Al₂Cu₂STe₃ (C2)
functional: r2SCAN+D4
calculated widest band gap in the vicinity of the Fermi level: 1.437 eV
calculated E_LUMO − E_HOMO: 1.437 eV

tetragonal yttrium disilicide, As on the Si site, 1-in-20 replacement
functional: optB88-vdW
remark: doubtful: it includes the strain energy of another functional's geometry
substitutional energy: 0.05 eV